Calculated properties

With r2SCAN meta-GGA, we obtain for trigonal Au2Mg7 in P-3m1, trigonal a DOS(EF) (with SOC) of 0.29 per eV per atom. Calculations on orthorhombic CaF8Mn2Pb in Cmmm, orthorhombic with r2SCAN+U yield a me* along b of 0.92 m_0, an a-axis electron effective mass of 1.0 m_0 and an electron effective mass me* along the c direction of 1.8 m_0. Calculations on orthorhombic gadolinium aluminate in Imma, orthorhombic with r2SCAN shifted to the HSE06 gap yield an energy at which direct absorption first reaches 1 per micrometre of 5.92 eV, a calculated absorption threshold measured from the band-gap energy of 0.07 eV, an energy at which direct absorption first reaches 10 per micrometre of 6.05 eV, an α_direct at λ = 589 nm of 0.00 per μm and an ideal solar cell efficiency η (thickness L = 0.5 μm, direct absorption) of 0.0 %. With r2SCAN meta-GGA, we obtain for orthorhombic MnPd4Pt in Cmmm, orthorhombic an unsigned on-site spin magnetic moment (Mn, w/ SOC) of 4.12 μB, an unsigned on-site spin magnetic moment (Pd, w/ SOC) of 0.24 μB, an unsigned on-site spin magnetic moment (Pt, w/ SOC) of 0.29 μB and a net spin moment with SOC of 5.36 μB per formula unit. Calculations on Co-1212 (CoCu2O7Sr2Y) with r2SCAN+U yield a maximum sphere-projected spin moment of 2.75 μB, a mean spin-splitting energy over the uppermost 1 eV of the occupied bands of 0.018 eV, an average spin splitting in the lowest 1 eV of unoccupied states of 0.002 eV and an E(best non-AM order) − E(best AM order) of 2.6 meV per magnetic atom. Calculations on tetragonal In2MgY2 in P4/mbm, tetragonal with r2SCAN meta-GGA yield a CIE 1976 lightness of 75, an a* of 0.00, a CIELAB b* (+ yellow, − blue) of 1 and a CIELAB chroma C* of 1. With r2SCAN shifted to the HSE06 gap + spin-orbit coupling, we obtain for tetragonal potassium hexaiodoplatinate in P4/mnc, tetragonal a long-wavelength refractive index of 2.60, a high-frequency dielectric constant of 6.78, a n(589 nm) of 3.38, a zero-frequency electronic birefringence Δn(0) of 0.230, a birefringence Δn at 589 nm of 0.589 and an energy at which direct absorption first reaches 1 per micrometre of 1.31 eV. With r2SCAN meta-GGA, we obtain for Ni5Pt3 in Cmmm a Ni 3d partial density of states at the Fermi level per eV per Ni atom of 1.50 and a Pt 5d partial density of states at the Fermi level per eV per Pt atom of 0.57. With r2SCAN+rVV10, we obtain for rhombohedral AsHf2Se2 in R-3m, rhombohedral a position of the reflectivity dip of 570 nm and a reflectance at the local minimum of the reflection spectrum of 19 %. Calculations on triclinic C11H17Br2InN4OS in P-1, triclinic with r2SCAN+rVV10 yield a formation enthalpy of -0.20 eV atom⁻¹. With r2SCAN meta-GGA, we obtain for LaLuO3 in R-3c a Bader partial charge averaged over La sites of 2.10 e, a Bader partial charge averaged over Lu sites of 2.16 e and a Bader partial charge averaged over O sites of -1.42 e. With r2SCAN+rVV10 shifted to the HSE06 gap, we obtain for triclinic Cu2C4N2H4SI2 in P-1, triclinic a calculated absorption threshold measured from the band-gap energy of 0.11 eV, an energy at which direct absorption first reaches 10 per micrometre of 2.28 eV, an α_direct at λ = 589 nm of 1.2 per μm and an ideal solar cell efficiency η (thickness L = 0.5 μm, direct absorption) of 20.2 %. Calculations on monoclinic Br6CoRb4 in Cc, monoclinic with r2SCAN+U+rVV10 yield a formation enthalpy of -1.60 eV atom⁻¹. Calculations on monoclinic Ba2Li2S5U in C2/m, monoclinic with r2SCAN meta-GGA yield a Bader partial charge averaged over Li sites of 0.88 e, a Bader partial charge averaged over Ba sites of 1.50 e, a Bader partial charge averaged over U sites of 2.10 e and a Bader partial charge averaged over S sites of -1.37 e. Calculations on monoclinic IKMoO6 in P21/c, monoclinic with r2SCAN meta-GGA yield a per-atom electron population of the occupied K(3p) states of 6.0, an occupied K 3p band center relative to the valence band maximum of -10.63 eV, a per-atom electron population of the occupied Mo(4d) states of 3.4, an occupied Mo 4d band center relative to the valence band maximum of -3.75 eV, a per-atom electron population of the occupied I(5p) states of 2.2 and an occupied I 5p band center relative to the valence band maximum of -4.69 eV. Calculations on rhombohedral Al2Au4Cu in R-3m, rhombohedral with r2SCAN meta-GGA yield a real part of the relative permittivity at 633 nm of -17 and an imaginary part of the dielectric function at 633 nm of 9.1.